Compound	Symmetry	Method	Voigt–Reuss–Hill shear modulus [GPa]	Isotropic Young's modulus in the Voigt–Reuss–Hill (VRH) scheme [GPa]	Elastic constant C11 [GPa]	Elastic constant C12 [GPa]	Elastic constant C13 [GPa]	Elastic constant C33 [GPa]
As2In3P	P6_3mc	PET-MAD-S 1.6 (machine-learned potential)	27.32	71.00	97.38	44.17	32.64	117.2